{"formula": "ErTl2", "sg": "No. 65", "xc": "DFT (r2SCAN)", "atomic volume [Å³ per atom]": 26.0}
{"formula": "Sr16V7MoO32", "sg": "C2/m", "xc": "HSEsol", "atomic volume [Å³ per atom]": 12.9}